Compound	Case	Theory	Remark	Distance from the attacked P to the double bond's O [Å]	P–F_mol distance at the attacked P [angstrom]	Interatomic distance between the reacting molecule's F and the migrating H [angstrom]	Distance from the double bond's O to the transferred H [Å]
borophosphosilicate glass with three B and two P to 14 Si (modelled as Si28B6P4O75)	reaction P=O + HF → P(F)-OH of one molecule with one P=O bond, at one 1.45 Å bond picked as typical, with the attacked P bonded to O at 1.45, O at 1.57, O at 1.57 and O at 1.58 Å, and the double bond's O to P at 1.45 Å, the 1st of 2 such, with the molecule beside it, before it reacts	r2SCAN+rVV10	the glass is a bond-switching model	1.47	3.14	0.97	1.60